Calculated properties

zinc(II) oxide, F atom occupying an O lattice site (F_O), charge +1, no free-carrier scattering, averaged over directions
functional: r²SCAN + T-matrix and Boltzmann transport
remark: this method missed its lab check on dopants that give free carriers; the defect's scattering is probably a little low
critical defect density nc for a 10% loss of lattice thermal conductivity (LTC) at 300 K: 5.2e+19 per cm³
critical defect density nc for a 50% loss of lattice thermal conductivity (LTC) at 300 K: 8.3e+20 per cm³

BN (space group F-43m), interstitial As, charge +3, no free-carrier scattering
functional: PBEsol (partly with r²SCAN force constants) + T-matrix and Boltzmann transport
remark: the same calculation in r2SCAN missed its lab check on dopants that give free carriers; the defect's scattering is probably a little low
critical defect density nc for a 10% loss of lattice thermal conductivity (LTC) at 300 K: 1.4e+18 per cm³
critical defect density nc for a 50% loss of lattice thermal conductivity (LTC) at 300 K: 2.3e+19 per cm³

C (space group Fd-3m), interstitial B, charge +1, no free-carrier scattering
functional: PBEsol (partly with r²SCAN force constants) + T-matrix and Boltzmann transport
remark: the same calculation in r2SCAN missed its lab check on dopants that give free carriers; from a small supercell, whose images affect the defect strongly
critical defect density nc for a 10% loss of lattice thermal conductivity (LTC) at 300 K: 1.3e+18 per cm³
critical defect density nc for a 50% loss of lattice thermal conductivity (LTC) at 300 K: 1.8e+19 per cm³

indium(III) arsenide, Be atom occupying an In lattice site (Be_In), charge -1, no free-carrier scattering
functional: r²SCAN + T-matrix and Boltzmann transport
remark: this method missed its lab check on dopants that give free carriers; the defect's scattering is probably a little low; the host's gap nearly or wholly closes in this functional
critical defect density nc for a 10% loss of lattice thermal conductivity (LTC) at 300 K: 2e+19 per cm³
critical defect density nc for a 50% loss of lattice thermal conductivity (LTC) at 300 K: 2.9e+20 per cm³

aluminum antimonide, In atom occupying an Al lattice site (In_Al), neutral
functional: HSE06 (partly with r²SCAN force constants) + T-matrix and Boltzmann transport
remark: the same calculation in r2SCAN missed its lab check
critical defect density nc for a 10% loss of lattice thermal conductivity (LTC) at 300 K: 5.8e+18 per cm³
critical defect density nc for a 50% loss of lattice thermal conductivity (LTC) at 300 K: 9.7e+19 per cm³

cubic boron arsenide (space group F-43m), C atom occupying a B lattice site (C_B), charge +1, no free-carrier scattering
functional: PBEsol (partly with r²SCAN force constants) + T-matrix and Boltzmann transport
remark: the same calculation in r2SCAN missed its lab check on dopants that give free carriers
critical defect density nc for a 10% loss of lattice thermal conductivity (LTC) at 300 K: 1.1e+19 per cm³
critical defect density nc for a 50% loss of lattice thermal conductivity (LTC) at 300 K: 1.2e+20 per cm³

β-silicon nitride (space group P6_3/m), As interstitial (As_i), charge +2, 1 unpaired electron, no free-carrier scattering, averaged over directions
functional: HSE06 (partly with r²SCAN force constants) + T-matrix and Boltzmann transport
remark: the same calculation in r2SCAN missed its lab check on dopants that give free carriers; the defect's scattering is probably a little low; leaves out scattering by the defect's spin or reorientation; this method makes the pure crystal's conductivity far too high; a defect's relative effect may be much too large; rough, as an atom is too loosely held to be harmonic
critical defect density nc for a 10% loss of lattice thermal conductivity (LTC) at 300 K: 1.2e+19 per cm³
critical defect density nc for a 50% loss of lattice thermal conductivity (LTC) at 300 K: 1.6e+20 per cm³

beta-gallium(III) oxide (space group C2/m), Hf atom occupying a Ga lattice site (Hf_Ga), octahedral Ga site, charge +1, no free-carrier scattering, averaged over directions
functional: HSE06 (partly with r²SCAN force constants) + T-matrix and Boltzmann transport
remark: the same calculation in r2SCAN missed its lab check on dopants that give free carriers; the defect's scattering is probably a little low
critical defect density nc for a 10% loss of lattice thermal conductivity (LTC) at 300 K: 4e+19 per cm³
critical defect density nc for a 50% loss of lattice thermal conductivity (LTC) at 300 K: 9.1e+20 per cm³

alpha-aluminum oxide (space group R-3c), Li atom occupying an Al lattice site (Li_Al), charge -2, no free-carrier scattering, averaged over directions
functional: r²SCAN + T-matrix and Boltzmann transport
remark: this method missed its lab check on dopants that give free carriers; the defect's scattering is probably a little low
critical defect density nc for a 10% loss of lattice thermal conductivity (LTC) at 300 K: 9.1e+19 per cm³

gallium(III) phosphide, Zn atom occupying a Ga lattice site (Zn_Ga), charge -1, no free-carrier scattering
functional: HSE06 (partly with r²SCAN force constants) + T-matrix and Boltzmann transport
remark: the same calculation in r2SCAN missed its lab check on dopants that give free carriers; the defect's scattering is probably a little low
critical defect density nc for a 10% loss of lattice thermal conductivity (LTC) at 300 K: 5.5e+19 per cm³
critical defect density nc for a 50% loss of lattice thermal conductivity (LTC) at 300 K: 8.8e+20 per cm³

bixbyite In2O3 (space group Ia-3), Zr on In's site, C2-symmetric In site, charge +1, no free-carrier scattering
functional: HSE06 (partly with r²SCAN force constants) + T-matrix and Boltzmann transport
remark: the same calculation in r2SCAN missed its lab check on dopants that give free carriers; the defect's scattering is probably a little low
critical defect density nc for a 10% loss of lattice thermal conductivity (LTC) at 300 K: 5.7e+20 per cm³

zinc blende GeSi (space group F-43m), S atom occupying a Ge lattice site (S_Ge), ordered model, charge +1, 1 unpaired electron, no free-carrier scattering
functional: r²SCAN + T-matrix and Boltzmann transport
remark: this method missed its lab check on dopants that give free carriers; leaves out scattering by the defect's spin or reorientation; rough, as its electronic state depends on the k-points; the real, disordered material conducts heat much less well; its structure depends on the supercell's size
critical defect density nc for a 10% loss of lattice thermal conductivity (LTC) at 300 K: 3.8e+18 per cm³
critical defect density nc for a 50% loss of lattice thermal conductivity (LTC) at 300 K: 5e+19 per cm³

4H-silicon carbide (space group P6_3mc), Gd atom occupying a Si lattice site (Gd_Si), 4H polytype, quasi-cubic (k) Si site, charge -1, no free-carrier scattering, averaged over directions
functional: r²SCAN + T-matrix and Boltzmann transport
remark: this method missed its lab check on dopants that give free carriers; the defect's scattering is probably a little low
critical defect density nc for a 10% loss of lattice thermal conductivity (LTC) at 300 K: 1.6e+18 per cm³
critical defect density nc for a 50% loss of lattice thermal conductivity (LTC) at 300 K: 3.2e+19 per cm³

magnesia, Na atom occupying a Mg lattice site (Na_Mg), charge -1, no free-carrier scattering
functional: r²SCAN + T-matrix and Boltzmann transport
remark: this method missed its lab check on dopants that give free carriers; the defect's scattering is probably a little low
critical defect density nc for a 10% loss of lattice thermal conductivity (LTC) at 300 K: 1.6e+20 per cm³

indium gallium zinc oxide (space group R3m), Al atom occupying an In lattice site (Al_In), ordered model, neutral, averaged over directions
functional: r²SCAN + T-matrix and Boltzmann transport
remark: this method missed its lab check; the real, disordered material conducts heat much less well
critical defect density nc for a 10% loss of lattice thermal conductivity (LTC) at 300 K: 1.4e+20 per cm³

zinc-blende AlAs (space group F-43m), Cu on Al's site, charge -2, no free-carrier scattering
functional: r²SCAN + T-matrix and Boltzmann transport
remark: this method missed its lab check on dopants that give free carriers; the defect's scattering is probably a little low
critical defect density nc for a 10% loss of lattice thermal conductivity (LTC) at 300 K: 3.9e+18 per cm³
critical defect density nc for a 50% loss of lattice thermal conductivity (LTC) at 300 K: 5.9e+19 per cm³

indium(III) phosphide, N atom occupying a P lattice site (N_P), neutral
functional: HSE06 (partly with r²SCAN force constants) + T-matrix and Boltzmann transport
remark: the same calculation in r2SCAN missed its lab check
critical defect density nc for a 10% loss of lattice thermal conductivity (LTC) at 300 K: 1.6e+19 per cm³
critical defect density nc for a 50% loss of lattice thermal conductivity (LTC) at 300 K: 2.4e+20 per cm³

zinc-blende GaAs (space group F-43m), Bi on As's site, neutral
functional: r²SCAN + T-matrix and Boltzmann transport
remark: this method missed its lab check
critical defect density nc for a 10% loss of lattice thermal conductivity (LTC) at 300 K: 6.3e+18 per cm³
critical defect density nc for a 50% loss of lattice thermal conductivity (LTC) at 300 K: 1.5e+20 per cm³

zinc blende boron phosphide, H interstitial (H_i), charge -1, no free-carrier scattering
functional: HSE06 (partly with r²SCAN force constants) + T-matrix and Boltzmann transport
remark: the same calculation in r2SCAN missed its lab check on dopants that give free carriers; from a small supercell, whose images affect the defect strongly
critical defect density nc for a 10% loss of lattice thermal conductivity (LTC) at 300 K: 7.1e+18 per cm³
critical defect density nc for a 50% loss of lattice thermal conductivity (LTC) at 300 K: 2.2e+20 per cm³

wurtzite beryllia, H atom occupying an O lattice site (H_O), charge +1, no free-carrier scattering, averaged over directions
functional: HSE06 (partly with r²SCAN force constants) + T-matrix and Boltzmann transport
remark: the same calculation in r2SCAN missed its lab check on dopants that give free carriers; the defect's scattering is probably a little low
critical defect density nc for a 10% loss of lattice thermal conductivity (LTC) at 300 K: 9.8e+18 per cm³
critical defect density nc for a 50% loss of lattice thermal conductivity (LTC) at 300 K: 1.2e+20 per cm³

gallium(III) nitride, Ge atom occupying a Ga lattice site (Ge_Ga), charge +1, no free-carrier scattering, averaged over directions
functional: PBEsol (partly with r²SCAN force constants) + T-matrix and Boltzmann transport
remark: the same calculation in r2SCAN missed its lab check on dopants that give free carriers; the defect's scattering is probably a little low
critical defect density nc for a 10% loss of lattice thermal conductivity (LTC) at 300 K: 9.5e+19 per cm³

germanium, Hf at a substitutional site (Hf_Ge), neutral, Hf relaxed off the site, like an interstitial beside a vacancy
functional: PBEsol (partly with r²SCAN force constants) + T-matrix and Boltzmann transport
remark: the same calculation in r2SCAN missed its lab check; rough, as its electronic state depends on the k-points; the host's gap nearly or wholly closes in this functional; rough, as an atom is too loosely held to be harmonic; sensitive to a small gap between the defect's levels
critical defect density nc for a 10% loss of lattice thermal conductivity (LTC) at 300 K: 7.6e+17 per cm³
critical defect density nc for a 50% loss of lattice thermal conductivity (LTC) at 300 K: 1.6e+19 per cm³

wurtzite AlN (space group P63mc), La on Al's site, neutral, averaged over directions
functional: r²SCAN + T-matrix and Boltzmann transport
remark: this method missed its lab check
critical defect density nc for a 10% loss of lattice thermal conductivity (LTC) at 300 K: 1.5e+18 per cm³
critical defect density nc for a 50% loss of lattice thermal conductivity (LTC) at 300 K: 3.4e+19 per cm³

rutile germania (space group P4_2/mnm), Al atom occupying a Ge lattice site (Al_Ge), charge -1, no free-carrier scattering, averaged over directions
functional: r²SCAN + T-matrix and Boltzmann transport
remark: this method missed its lab check on dopants that give free carriers; the defect's scattering is probably a little low
critical defect density nc for a 10% loss of lattice thermal conductivity (LTC) at 300 K: 1.5e+20 per cm³

monoclinic hafnia, P atom occupying a Hf lattice site (P_Hf), charge +1, P relaxed off the site, no free-carrier scattering, averaged over directions
functional: HSE06 (partly with r²SCAN force constants) + T-matrix and Boltzmann transport
remark: the same calculation in r2SCAN missed its lab check on dopants that give free carriers; the defect's scattering is probably a little low; the host's anharmonic force constants fit less well than usual
critical defect density nc for a 10% loss of lattice thermal conductivity (LTC) at 300 K: 1.7e+19 per cm³
critical defect density nc for a 50% loss of lattice thermal conductivity (LTC) at 300 K: 2.6e+20 per cm³

monoclinic zirconium dioxide (space group P2_1/c), Sn atom occupying a Zr lattice site (Sn_Zr), neutral, averaged over directions
functional: PBEsol (partly with r²SCAN force constants) + T-matrix and Boltzmann transport
remark: the same calculation in r2SCAN missed its lab check; the host's anharmonic force constants fit less well than usual
critical defect density nc for a 10% loss of lattice thermal conductivity (LTC) at 300 K: 1.9e+20 per cm³

cubic aluminium phosphide, Ge atom occupying a P lattice site (Ge_P), charge -1, no free-carrier scattering
functional: PBEsol (partly with r²SCAN force constants) + T-matrix and Boltzmann transport
remark: the same calculation in r2SCAN missed its lab check on dopants that give free carriers; the defect's scattering is probably a little low
critical defect density nc for a 10% loss of lattice thermal conductivity (LTC) at 300 K: 7.4e+18 per cm³
critical defect density nc for a 50% loss of lattice thermal conductivity (LTC) at 300 K: 1.6e+20 per cm³